{"formula": "amorphous mixed oxide of indium, gallium and zinc in the atomic proportions 3:1:1", "case": "metal atom (of those within 4 Å) whose 1s level changes most at interstitial H (charge +1)", "xc": "LAK ΔSCF on r²SCAN geometries", "remark": "not checked against measurements; a learned potential made the glass; some sites include a lasting rearrangement of the glass", "1-standard-deviation spread of the Zn 2p XPS chemical shift over the 6 sites at which that atom is zinc [eV]": 0.08}
{"formula": "gaseous Si(nBu)Cl3", "case": "name: butyltrichlorosilane", "xc": "binary-encounter-Bethe (BEB) theory on G0W0 levels//ωB97X-D3(BJ)", "remark": "not checked against measurements", "electron energy at which the ionization cross section peaks [eV]": 70}
{"formula": "otherwise H-covered diamond(110)", "case": "reaction B(CH3)3(g) → B(CH3)2* + CH3* (dissociative adsorption) at two bonded surface atoms (bare C and bare C), 1.07 nm² cell", "xc": "r²SCAN+rVV10", "remark": "this method missed its lab check on barriers; a higher saddle may lie on the way", "E_a from the adsorbed state [eV]": 1.29, "energy of the transition state above the separated reactants [eV]": 0.86, "barrier for the reverse reaction [eV]": 1.55, "overall activation energy, largest rise from any state to a later one [eV]": 1.29}
{"formula": "bilayer of GaSe-type Ga2SSe (Se-Ga-Ga-S from the bottom) on SnS2 in AbC AccA stacking", "case": "registry given bottom first, anions in caps, strained to a shared lattice constant a", "xc": "r²SCAN+rVV10", "remark": "not checked against measurements", "E_VBM relative to the top-surface vacuum level, at k = Γ + 0.24(K − Γ) [eV]": -6.300, "layer-projected weight of the valence band maximum (VBM) on layer 1 from the bottom [%]": 7, "layer-projected weight of the valence band maximum (VBM) on layer 2 from the bottom [%]": 93, "M-valley conduction band edge E_c relative to the vacuum level on the upper side [eV]": -5.323, "CBM weight on layer 1 from the bottom [%]": 97, "CBM weight on layer 2 from the bottom [%]": 3}
{"formula": "BP (F-43m) with S on 1.56% of the P sites (6.7×10²⁰ cm⁻³)", "case": "periodic array of neutral dopants, at the undoped r2SCAN lattice, no spin-orbit coupling", "xc": "LAK on r²SCAN geometries", "remark": "the same calculation in HSE06 missed its lab check", "optical effective mass of the undoped host in the rigid-band approximation at the same electron concentration [mₑ]": 0.378, "unscreened ħω_p (undoped host, rigid bands, same electron concentration) [eV]": 1.56}
{"formula": "MgO", "sg": "Fm-3m", "case": "Al on Mg's site next to N on O's site, charge +1, spin 1/2, about C2v symmetry, nucleus: Mg with 5 O at 2.10 to 2.11 Å and 1 N at 2.24 Å, 2.24 Å from the atom with the most spin", "xc": "DD-PBE0 on HSE06 geometries", "²⁵Mg quadrupolar coupling constant C_Q [MHz]": 0.96, "∫(ρ↑ − ρ↓) dV over the atom's Voronoi cell [electrons]": -0.003}
{"formula": "unsupported orthorhombic GeO2(100) film (α-PbO2 type, Pbcn, 6 cation layers)", "case": "Miller indices referred to a 4.3 × 5.3 × 4.8 Å cell, 1 HF adsorbed per 25 Å² surface cell on each side", "xc": "r²SCAN on r²SCAN+rVV10 geometries", "remark": "not checked against measurements", "surface energy (mean of both faces, relative to the crystal and free HF at 0 K) [J/m2]": 0.40, "excess energy over bulk rutile (space group P42/mnm) and isolated HF at 0 K [meV per cation]": 213.7, "ΔE_bulk of the parent crystal vs. rutile (P42/mnm) [meV per cation]": 108.8, "adsorption energy per HF relative to the bare film (negative if favorable) [eV]": -2.247}
{"formula": "4H-SiC(0001), with one H on each top Si atom, after replacing 3.1 H per nm² by I", "case": "removal of one surface atom as SiI(g), 0.98 nm² cell", "xc": "RPBE//r²SCAN+rVV10", "remark": "not checked against measurements; an upper bound; on the hexagonally stacked one of this polytype's two terraces", "removal energy at the easiest site found, with any ligands taken from the surface [eV]": 7.86}
{"formula": "bixbyite In2O3", "sg": "Ia-3", "case": "Al on In's site next to N on O's site, charge +2, spin 1/2, on the In site with 6 O at a mean 2.19 Å, about C1 symmetry, nucleus: N with 1 O at 1.37 Å, 1 Al at 1.91 Å and 1 In at 2.53 Å, part of the defect and with the most spin", "xc": "HSE06 hybrid DFT", "isotropic part of the nitrogen-14 hyperfine tensor [MHz]": 29.5, "¹⁴N anisotropic hyperfine constant b (A∥ = a + 2b) [MHz]": 35.8, "C_Q(¹⁴N) [MHz]": -5.99, "electric field gradient asymmetry parameter": 0.57, "∫(ρ↑ − ρ↓) dV over the atom's Voronoi cell [electrons]": 0.714, "s-orbital spin population in the atom's PAW sphere [electrons]": 0.019}
{"formula": "gas-phase ligand exchange Rh(EtCp)(cod) + Al(CH3)3 → Rh(CH3)(cod) + Al(EtCp)(CH3)2", "case": "cod: 1,5-cyclooctadiene", "xc": "transition-state theory with Eckart tunneling on PW6B95-D3(BJ)//ωB97X-D3(BJ)", "remark": "not checked against measurements", "log₁₀[k_∞(100 °C)/(cm³ molec⁻¹ s⁻¹)]": -28.7, "log₁₀[k_∞(200 °C)/(cm³ molec⁻¹ s⁻¹)]": -24.3, "log₁₀[k_∞(300 °C)/(cm³ molec⁻¹ s⁻¹)]": -22.2, "log₁₀[k_∞(400 °C)/(cm³ molec⁻¹ s⁻¹)]": -21.1}
{"formula": "clean GaN(10-10) surface", "case": "ordered monolayer of the sulfonic acid C4H10O3S (R-SO3H → RSO3* + H*, R = butyl, H* on a surface anion), coverage 3.04 molecules nm⁻², 1 per surface cell", "xc": "rev-vdW-DF2", "total number of gauche linkages in the tails [per cell]": 0, "average number of bonds to the surface [per molecule]": 2, "bond length ⟨r(O_mol–Ga_surf)⟩ [Å]": 1.99}
{"formula": "cubic Y2O3", "sg": "Ia-3", "case": "vacancy-Al pair (v_{O}–Al_{Y}), charge 0, on the Y site with 6 O at 2.25 to 2.33 Å, atom: Y with 5 O at 2.22 to 2.30 Å, 2.3 Å from the defect", "xc": "r²SCAN ΔSCF", "remark": "such values missed their lab check, which had only other elements", "Y 3d BE shift referenced to the same crystallographic site in the pristine host [eV]": -0.12, "Y 3d binding energy minus its site-averaged value in the defect-free lattice [eV]": -0.14, "initial-state contribution to the Y 3d core-level shift relative to the same site in the perfect crystal [eV]": 0.24, "ΔE_B(Y 3d) due to final-state effects (vs. the same site in the pristine host) [eV]": -0.36}
{"formula": "amorphous Ga-Zn-O with Ga:Zn = 5:1", "case": "O atom (bonded to 2 Ga and 1 Zn; 3.15 Å from the defect) at interstitial H (charge -1; as a hydroxyl; nearest metals Ga at 2.2 Å, Zn at 2.5 Å, Ga at 2.5 Å, Ga at 2.7 Å and Ga at 3.1 Å)", "xc": "r2SCAN meta-GGA", "remark": "not checked against measurements; a learned potential made the glass; metals trap two of the electrons; includes a lasting rearrangement of the glass; without the cell's charged background, about 0.2 eV higher per unit of positive charge; with the core hole its sign may differ", "initial-state O 1s core-level binding energy shift relative to the O average in the defect-free film [eV]": -0.26, "change in the atom's initial-state O 1s binding energy on introducing the defect [eV]": -0.44}
{"formula": "cubic AlP", "case": "Se atom occupying a P lattice site", "xc": "HSE06 + a hydrogenic model with r²SCAN's band mass", "remark": "this method missed its lab check", "E(+/0) - E_VBM [eV]": 2.23, "E_CBM - E(+/0) [eV]": 0.05}
{"formula": "ordered AlSb0.75As0.25", "sg": "P-43m", "case": "Pd at an interstitial site, ordered alloy, chemical potentials referenced to the elemental phases", "xc": "r²SCAN+rVV10 with HSE06 band edges", "remark": "a lower state may be missing; not checked against measurements", "formation energy with the Fermi level at midgap [eV]": 0.39, "stable charge state q at midgap E_F [e]": 0.00}
{"formula": "(101) facet of SiO2 (α-cristobalite) terminated by NH2 at an areal density of 4.9 nm⁻²", "case": "band of the N-C stretch of CH2 bonded to C and N (mixed with the N-C stretch of CH3 bonded to N; 2 modes per cell) at the reacting site after the step N-H* + Hf(NEtMe)4 → N-Hf(NEtMe)3* + HNEtMe, 1.6 nm² per periodic cell", "xc": "DFT (PBEsol)", "remark": "one of several forms of this termination; the product may have lower forms", "average length of the stretching bonds [Å]": 1.451}
{"formula": "Si–O bond cleavage in water of the SiON model cluster Si(NH2)(OH)2–OSiH3 by OH⁻ accompanied by N(CH3)4⁺", "case": "explicit solvation by 3 extra waters, 1 molar etchant in preassociated form, associative channel, distinct from the lowest channel identified", "xc": "ωB97M-V/SMD//B3LYP-D4", "remark": "this method missed its lab check", "ΔG‡(25 °C, largest rise from reactants or any earlier minimum) [kJ/mol]": 64.0}
{"formula": "ZnTe (space group F-43m) doped with 5.6×10²⁰ cm⁻³ Cl occupying 3.12% of the Te sublattice", "case": "ordered neutral dopants, r2SCAN+rVV10 lattice parameters of the pristine host, spin-orbit coupling neglected", "xc": "HSE06 on r²SCAN geometries", "remark": "not checked against measurements", "calculated E_g (undoped host) [eV]": 2.286}
{"formula": "monoclinic HfO2", "sg": "P2_1/c", "case": "Zr-N pair (Zr_{Hf}–N_{O}), charge 0, spin 1/2, on the O site with 3 Hf at a mean 2.08 Å, about C1 symmetry, nucleus: O with 1 Zr at 2.04 Å and 2 Hf at 2.05 to 2.15 Å, 2.79 Å from the atom with the most spin", "xc": "r²SCAN on HSE06 geometries", "remark": "this charge is never the stable one; in a test radical the isotropic part was over 25% off the all-electron value", "isotropic part of the ¹⁷O hyperfine tensor [MHz]": -13.3, "axial component of the ¹⁷O hyperfine tensor, (A∥ − A_iso)/2 [MHz]": -6.21}
{"formula": "Si", "case": "Cr-Zn pair (Cr_{i}–Zn_{Si}), charge -1, spin 5/2, about C3v symmetry, nucleus: Si with 4 Si at 2.36 Å, 4.59 Å from the atom with the most spin, mean of 3 alike", "xc": "DD-PBE0 on HSE06 geometries", "∫(ρ↑ − ρ↓) dV over the atom's Voronoi cell [electrons]": 0.011}
{"formula": "Mo2N", "sg": "I41/amd", "case": "interstitial Na", "xc": "PBEsol on r²SCAN geometries", "remark": "not checked against measurements; the host's order may not be its lowest; the perfect host can distort, which makes this less sure", "solution energy of Na relative to bulk Na [eV]": 6.65}
{"formula": "O-vacancy defect near the interface of an amorphous Hf0.5Zr0.5O2 film on amorphous SiO2", "case": "1.2 Å into the amorphous Hf0.5Zr0.5O2 from interface 1, total charge 0, reaction: the O vacancy + H2 → 2 H on its cations", "xc": "HISS + transition-state theory with a kT/h prefactor", "remark": "one path at one site in one model; may include a change elsewhere in the stack; the start differs between HSE06 and r2SCAN; not checked against measurements", "decadic logarithm of the forward rate constant in 1/s, corrected for zero-point energy, at 125 °C": 6.4, "decadic logarithm of the forward rate constant in 1/s, corrected for zero-point energy, at 400 °C": 9.3}
{"formula": "HCOOH* dissociation to CHOH* + O* on (CH3)3CN/Mo(321) with 3.0 (CH3)3CN species/nm²", "case": "slab cell with a surface area of 1.67 nm²", "xc": "harmonic transition-state theory on rev-vdW-DF2", "remark": "this method missed its lab check on clean surfaces' barriers; the layer has a lower arrangement that the search missed; counts from the reactant's rearranged layer; the search may have missed a lower arrangement of the layer; any barrier to entering the layer is left out", "log10 of the reactive sticking coefficient at 300 °C, neglecting site blocking by the layer": 0.0}
{"formula": "A-type La2O3", "case": "Ti atom occupying a La lattice site, charge 0, spin 1/2, about Cs symmetry, nucleus: Ti with 4 O at 1.91 to 2.03 Å, part of the defect and with the most spin", "xc": "DD-PBE0 on HSE06 geometries", "remark": "not checked against measurements", "⁴⁷Ti quadrupolar coupling constant [MHz]": -36.2}